First-principles data

Q: What does r2SCAN give for Cs2CdZnF6 (space group Fm-3m)?
A: The electrons per atom (filled shells, F 2p) is 5.8 and the band centre from the valence band top (filled shells, F 2p) is -1.88 eV.

Q: What does r²SCAN+rVV10 give for C6H12CuN4OS2 (space group Cc, monoclinic)?
A: The electrons per atom (filled shells, N 2p) is 3.8, the band centre from the valence band top (filled shells, N 2p) is -4.82 eV, the electrons per atom (filled shells, H 1s) is 0.6, the band centre from the valence band top (filled shells, H 1s) is -5.96 eV, the electrons per atom (filled shells, S 3p) is 4.3 and the band centre from the valence band top (filled shells, S 3p) is -2.06 eV.

Q: What does r2SCAN give for actinium cobalt nitride (AcCoN3) (space group C2/m, monoclinic)?
A: The electrons per atom (filled shells, Co 3d) is 7.5, the band centre from the valence band top (filled shells, Co 3d) is -2.06 eV, the electrons per atom (filled shells, Ac 6d) is 1.4, the band centre from the valence band top (filled shells, Ac 6d) is -3.38 eV, the electrons per atom (filled shells, Ac 5f) is 0.4 and the band centre from the valence band top (filled shells, Ac 5f) is -3.23 eV.

Q: What does r2SCAN give for D023 Al3Ti?
A: The electrons per atom (filled shells, Ti 3d) is 3.2, the band centre from the Fermi level (filled shells, Ti 3d) is -1.84 eV, the electrons per atom (filled shells, Al 3p) is 2.2 and the band centre from the Fermi level (filled shells, Al 3p) is -3.95 eV.

Task: estimate the r2SCAN result for molybdenum aluminum silicide (Mo12Al3Si) (space group Pmmm, orthorhombic).
Answer: electrons per atom (filled shells, Mo 4d) 5.3, band centre from the Fermi level (filled shells, Mo 4d) -2.79 eV, electrons per atom (filled shells, Al 3p) 2.2, band centre from the Fermi level (filled shells, Al 3p) -3.29 eV, electrons per atom (filled shells, Si 3p) 2.8 and band centre from the Fermi level (filled shells, Si 3p) -4.24 eV

Task: estimate the r²SCAN+U result for Cu3Ga2Se6O18 (space group P21/c, monoclinic).
Answer: electrons per atom (filled shells, Se 4p) 2.1, band centre from the valence band top (filled shells, Se 4p) -4.91 eV, electrons per atom (filled shells, O 2p) 4.9 and band centre from the valence band top (filled shells, O 2p) -2.98 eV

Task: estimate the r2SCAN result for Rh3CuZn2 intermetallic (space group Cmmm, orthorhombic).
Answer: electrons per atom (filled shells, Rh 4d) 8.6, band centre from the Fermi level (filled shells, Rh 4d) -2.08 eV, electrons per atom (filled shells, Cu 3d) 9.6, band centre from the Fermi level (filled shells, Cu 3d) -2.63 eV, electrons per atom (filled shells, Zn 3d) 10 and band centre from the Fermi level (filled shells, Zn 3d) -6.76 eV

Q: What does r2SCAN give for zirconium titanium nitride (ZrTi4N) (space group C2/c, monoclinic)?
A: The electrons per atom (filled shells, Zr 4d) is 3.3, the band centre from the Fermi level (filled shells, Zr 4d) is -1.42 eV, the electrons per atom (filled shells, Ti 3d) is 2.8, the band centre from the Fermi level (filled shells, Ti 3d) is -1.44 eV, the electrons per atom (filled shells, N 2p) is 4.2 and the band centre from the Fermi level (filled shells, N 2p) is -5.25 eV.

Task: estimate the r2SCAN result for Ca2RhZn3Ge4 (space group P-4m2).
Answer: electrons per atom (filled shells, Rh 4d) 8.5, band centre from the Fermi level (filled shells, Rh 4d) -2.40 eV, electrons per atom (filled shells, Zn 3d) 9.9, band centre from the Fermi level (filled shells, Zn 3d) -7.87 eV, electrons per atom (filled shells, Ge 4s) 1.7 and band centre from the Fermi level (filled shells, Ge 4s) -8.80 eV

Q: What does r2SCAN give for PdSnAs (space group F-43m)?
A: The electrons per atom (filled shells, Pd 4d) is 9.2, the band centre from the Fermi level (filled shells, Pd 4d) is -3.63 eV, the electrons per atom (filled shells, Sn 5s) is 1.6, the band centre from the Fermi level (filled shells, Sn 5s) is -7.02 eV, the electrons per atom (filled shells, Sn 5p) is 2.2 and the band centre from the Fermi level (filled shells, Sn 5p) is -3.61 eV.

Q: What does r²SCAN+U give for copper uranium oxide (CuUO4) (space group P21/c, monoclinic)?
A: The electrons per atom (filled shells, O 2p) is 4.6 and the band centre from the valence band top (filled shells, O 2p) is -2.59 eV.

Q: What does r2SCAN give for Pd9PtAg2 intermetallic (space group P4/mmm, tetragonal)?
A: The electrons per atom (filled shells, Pd 4d) is 9.3, the band centre from the Fermi level (filled shells, Pd 4d) is -2.40 eV, the electrons per atom (filled shells, Pt 5d) is 9.0, the band centre from the Fermi level (filled shells, Pt 5d) is -2.94 eV, the electrons per atom (filled shells, Ag 4d) is 9.8 and the band centre from the Fermi level (filled shells, Ag 4d) is -4.23 eV.

Q: What does r2SCAN give for La3Cu4Ga2 intermetallic (space group C2/m, monoclinic)?
A: The electrons per atom (filled shells, Ga 4s) is 1.2, the band centre from the Fermi level (filled shells, Ga 4s) is -6.60 eV, the electrons per atom (filled shells, Ga 4p) is 2.6 and the band centre from the Fermi level (filled shells, Ga 4p) is -2.32 eV.

Task: estimate the r2SCAN result for Ag2BaGeAs (space group I4mm, tetragonal).
Answer: electrons per atom (filled shells, Ge 4p) 3.4, band centre from the Fermi level (filled shells, Ge 4p) -2.72 eV, electrons per atom (filled shells, As 4s) 1.8, band centre from the Fermi level (filled shells, As 4s) -10.82 eV, electrons per atom (filled shells, As 4p) 4.2 and band centre from the Fermi level (filled shells, As 4p) -2.86 eV

Task: estimate the r2SCAN result for CaCrFeP2 (space group I-4m2).
Answer: electrons per atom (filled shells, Cr 3d) 5.2, band centre from the Fermi level (filled shells, Cr 3d) -2.53 eV, electrons per atom (filled shells, Fe 3d) 6.9, band centre from the Fermi level (filled shells, Fe 3d) -2.61 eV, electrons per atom (filled shells, P 3p) 4.1 and band centre from the Fermi level (filled shells, P 3p) -4.28 eV

Task: estimate the r2SCAN result for Zr2Fe2Ge2C (space group C2/m).
Answer: electrons per atom (filled shells, Ge 4p) 3.1, band centre from the Fermi level (filled shells, Ge 4p) -3.94 eV, electrons per atom (filled shells, C 2p) 3.4 and band centre from the Fermi level (filled shells, C 2p) -4.30 eV

Task: estimate the r2SCAN result for bismuth titanium niobium oxide (BiTiNbO6) (space group P1, triclinic).
Answer: electrons per atom (filled shells, Bi 6s) 1.8, band centre from the valence band top (filled shells, Bi 6s) -7.82 eV, electrons per atom (filled shells, Bi 6p) 1.2, band centre from the valence band top (filled shells, Bi 6p) -3.93 eV, electrons per atom (filled shells, Ti 3d) 2.0 and band centre from the valence band top (filled shells, Ti 3d) -3.41 eV

Q: What does r2SCAN give for niobium vanadium boride (Nb2VB4) (space group Immm, orthorhombic)?
A: The electrons per atom (filled shells, Nb 4d) is 4.1, the band centre from the Fermi level (filled shells, Nb 4d) is -3.37 eV, the electrons per atom (filled shells, V 3d) is 3.8, the band centre from the Fermi level (filled shells, V 3d) is -2.88 eV, the electrons per atom (filled shells, B 2p) is 2.5 and the band centre from the Fermi level (filled shells, B 2p) is -5.25 eV.

Task: estimate the r2SCAN result for Ba4PdGa intermetallic (space group C2/c, monoclinic).
Answer: electrons per atom (filled shells, Ga 4p) 3.4 and band centre from the Fermi level (filled shells, Ga 4p) -0.72 eV

Q: What does r2SCAN give for MnZnAl2 intermetallic (space group I4/mmm, tetragonal)?
A: The electrons per atom (filled shells, Mn 3d) is 5.9, the band centre from the Fermi level (filled shells, Mn 3d) is -2.35 eV, the electrons per atom (filled shells, Zn 3d) is 9.9, the band centre from the Fermi level (filled shells, Zn 3d) is -7.78 eV, the electrons per atom (filled shells, Al 3p) is 2.7 and the band centre from the Fermi level (filled shells, Al 3p) is -3.97 eV.

Task: estimate the r2SCAN result for Ba2AgGa7 intermetallic (space group P-4m2, tetragonal).
Answer: electrons per atom (filled shells, Ga 4p) 2.3 and band centre from the Fermi level (filled shells, Ga 4p) -2.98 eV

Q: What does r²SCAN+rVV10 give for AuAsSe (space group Pca21, orthorhombic)?
A: The electrons per atom (filled shells, Au 5d) is 9.4, the band centre from the valence band top (filled shells, Au 5d) is -4.74 eV, the electrons per atom (filled shells, As 4s) is 1.8, the band centre from the valence band top (filled shells, As 4s) is -10.64 eV, the electrons per atom (filled shells, As 4p) is 3.3 and the band centre from the valence band top (filled shells, As 4p) is -3.45 eV.

Task: estimate the r2SCAN result for Ca2Ag2In intermetallic (space group C2/c, monoclinic).
Answer: electrons per atom (filled shells, Ag 4d) 9.9, band centre from the Fermi level (filled shells, Ag 4d) -5.06 eV, electrons per atom (filled shells, In 5s) 1.6, band centre from the Fermi level (filled shells, In 5s) -5.47 eV, electrons per atom (filled shells, In 5p) 3.4 and band centre from the Fermi level (filled shells, In 5p) -1.65 eV

Q: What does r²SCAN+U give for LiFeSeO4Cl (space group P21/m, monoclinic)?
A: The electrons per atom (filled shells, O 2p) is 5.0 and the band centre from the valence band top (filled shells, O 2p) is -4.06 eV.

Task: estimate the r²SCAN+rVV10 result for C18H6Mg3O12 (space group R-3, rhombohedral).
Answer: electrons per atom (filled shells, H 1s) 0.7, band centre from the valence band top (filled shells, H 1s) -5.18 eV, electrons per atom (filled shells, C 2p) 2.5, band centre from the valence band top (filled shells, C 2p) -4.61 eV, electrons per atom (filled shells, O 2p) 4.9 and band centre from the valence band top (filled shells, O 2p) -3.02 eV

Task: estimate the r2SCAN result for zirconium copper phosphide (Zr6CuP2) (space group P-62m, hexagonal).
Answer: electrons per atom (filled shells, Zr 4d) 3.1, band centre from the Fermi level (filled shells, Zr 4d) -1.70 eV, electrons per atom (filled shells, Cu 3d) 9.5, band centre from the Fermi level (filled shells, Cu 3d) -3.86 eV, electrons per atom (filled shells, P 3p) 3.8 and band centre from the Fermi level (filled shells, P 3p) -3.82 eV

Task: estimate the r2SCAN result for PtAg5Au4 (space group P4/mmm).
Answer: electrons per atom (filled shells, Pt 5d) 9.2, band centre from the Fermi level (filled shells, Pt 5d) -2.36 eV, electrons per atom (filled shells, Ag 4d) 9.9, band centre from the Fermi level (filled shells, Ag 4d) -4.57 eV, electrons per atom (filled shells, Au 5d) 9.8 and band centre from the Fermi level (filled shells, Au 5d) -4.35 eV

Task: estimate the r²SCAN+rVV10 result for Ga2GeCl8 (space group C2/m, monoclinic).
Answer: electrons per atom (filled shells, Cl 3p) 5.3 and band centre from the valence band top (filled shells, Cl 3p) -2.22 eV

Task: estimate the r2SCAN result for wöhlerite (NbZrCa4Na2Si4O17F).
Answer: electrons per atom (filled shells, Zr 4d) 1.7, band centre from the valence band top (filled shells, Zr 4d) -3.42 eV, electrons per atom (filled shells, Nb 4d) 2.5, band centre from the valence band top (filled shells, Nb 4d) -3.18 eV, electrons per atom (filled shells, Si 3p) 0.9 and band centre from the valence band top (filled shells, Si 3p) -3.88 eV

Q: What does r²SCAN+rVV10 give for strontium bismuth arsenide (SrBi2As2) (space group R-3m, rhombohedral)?
A: The electrons per atom (filled shells, As 4p) is 4.0 and the band centre from the Fermi level (filled shells, As 4p) is -3.04 eV.

Task: estimate the r²SCAN+rVV10 result for Fr2SeBr4 (space group I4/mmm).
Answer: electrons per atom (filled shells, Se 4p) 3.8, band centre from the valence band top (filled shells, Se 4p) -2.69 eV, electrons per atom (filled shells, Br 4p) 5.5 and band centre from the valence band top (filled shells, Br 4p) -1.86 eV

Q: What does r²SCAN+rVV10 give for Rb2AuCdO (space group P21/m)?
A: The electrons per atom (filled shells, Rb 4p) is 6.0, the band centre from the Fermi level (filled shells, Rb 4p) is -12.02 eV, the electrons per atom (filled shells, Au 5d) is 9.9, the band centre from the Fermi level (filled shells, Au 5d) is -4.24 eV, the electrons per atom (filled shells, Cd 4d) is 9.9 and the band centre from the Fermi level (filled shells, Cd 4d) is -8.81 eV.